Calculated properties

formula; symmetry; system; method; remark; result
PdTiTe4; P-3m1, #164; Pb dopant on a Ti site (PbTi), 1 out of 4; rVV10; -; density of states within about 0.4 eV of the Fermi energy 0.507 states/eV per atom
Sn2Zn3CuPt; P63/mmc, #194; Mg dopant on a Sn site (MgSn), 1 out of 12; PBEsol; doubtful; ΔE_sub -0.63 eV
Sc8SiAs3Te4; R-3m, #166; neutral Si-on-Te antisite (SiTe) (site 2 of 2), 32-atom cell, chemical potentials of the pure elements; HSE06; doubtful: it includes the strain energy of another functional's geometry; formation energy E_f 1.48 eV
Ir2SrBa3O8; Amm2, #38; -; SevenNet-l3i5 (machine-learned potential); -; volume per atom 15.6 Å³ per atom
In3Ga2P2As3; Cm; (010) surface, 8.2 Å film; r²SCAN; -; conduction band minimum below the vacuum level 3.83 eV
Pt2YGe2; P4/nmm, #129; neutral Pt vacancy defect (VPt) (4-fold site), 30-atom simulation cell; optB88-vdW; -; density of states within about 0.4 eV of the Fermi energy 0.478 states/eV per atom
VY6O12; R-3, #148; -; PBEsol; -; "DOS spin polarization near E_F -21.71 %; largest on-site spin moment 0.147 μB"
GeSbTe3; -; S dopant on a Te site (STe) (next to 1 Ge and 2 Sb) in a sheet, 4.17% S doping; r2SCAN+SOC; -; density of states within about 0.4 eV of the Fermi energy 0.473 states/eV per atom
Ti3Al4C6; R-3m, #166; -; PET-OMat-S (machine-learned potential); -; "Voigt–Reuss–Hill shear modulus 122.3 GPa; aggregate Young's modulus Y (VRH) 302.3 GPa; C11 365.2 GPa; C12 142.2 GPa; C13 89.62 GPa; C33 348.5 GPa"
AlCu2Mn Heusler alloy; Fm-3m, #225; (110) surface plane, 6.2 Å thick film; HSE06; -; "density of states within about 0.2 eV of the Fermi energy 0.346 states/eV per atom; largest on-site spin moment 4.315 μB"
AlZnPS; -; (11-20)-cut slab, ≈13-Å-thick layer, indices in the ordered crystal's lattice basis; HSE06; -; calculated minimum direct energy gap 2.830 eV
Zr3S2Se4; -; Bi dopant on a Se site (BiSe) (site 1 of 2) in a sheet, 1 out of 12; HSE06; -; WF 5.16 eV
Zn2Hg2S2TeSe; Cm, #8; -; HSE06; -; ΔE_f -0.48 eV atom⁻¹
Pt2Se3Te; P3m1, #156; -; vdW-DF-cx; -; density of states within about 0.4 eV of the Fermi energy 0.314 states/eV per atom
AlGa2InO6; C2/c, #15; -; HSE06; -; minimum atomic pair distance r_min 1.817 angstrom
Al2Ga5As6Sb; R3m, #160; neutral Sb self-interstitial (Sb_i), 42-atom cell, chemical potentials of the pure elements; SCAN+rVV10; doubtful: it includes the strain energy of another functional's geometry; formation energy E_f 3.73 eV